{"formula": "CH2CNHCH2/Ru(0001) adsorption system", "xc": "r2SCAN+rVV10//rev-vdW-DF2", "remark": "the same calculation in rev-vdW-DF2 missed its lab check", "formation energy (against CH4(g), NH3(g) and H2(g)) [eV]": 2.48}
{"formula": "HCO on O/Ir(111) at an O precoverage of 7.8 atoms/nm²", "case": "1.03 nm² cell", "xc": "rev-vdW-DF2", "remark": "this method missed its lab check on clean surfaces", "formation energy (against CH4(g), H2O(g) and H2(g)) [eV]": 2.00, "change in adsorption energy from the clean surface (positive if weaker) [eV]": 0.86}
{"formula": "interstitial H2O (molecular or as 2 OH) in amorphous InGaZnO4 quenched at 3 K/ps", "case": "at a site beside a void where it rests at charge 0 as two hydroxyls, with O bonded to Ga at 1.92 Å, Zn at 1.96 Å, and O bonded to Ga at 1.92 Å, Zn at 2.06 Å, In at 2.28 Å, Fermi level at the conduction band minimum, against water vapour", "xc": "r2SCAN meta-GGA", "remark": "a learned potential made the glass; not checked against measurements, and a related check on crystals missed; without dispersion; one site in one model", "formation energy (charge 0) [eV]": -1.42}
{"formula": "C(CC)CHCHCHCHCH ring adsorbed on Mo(111)", "xc": "RPBE//rev-vdW-DF2", "remark": "the same calculation in rev-vdW-DF2 missed its lab check", "formation energy (against CH4(g) and H2(g)) [eV]": 9.48}
{"formula": "adsorbed SiClF2 on silicon-terminated MoSi2(10-11) (hexagonal polymorph)", "xc": "r2SCAN+rVV10//rev-vdW-DF2", "remark": "the same calculation in rev-vdW-DF2 missed its lab check; some starts fell apart, so it may be short-lived", "formation energy (against HF(g), SiH4(g), HCl(g) and H2(g)) [eV]": -4.24}
{"formula": "CH3NHCCH2/Rh(111) adsorption system", "xc": "r2SCAN+rVV10//rev-vdW-DF2", "remark": "the same calculation in rev-vdW-DF2 missed its lab check; the slab's lower magnetic state isn't used", "formation energy (against CH4(g), NH3(g) and H2(g)) [eV]": 2.29}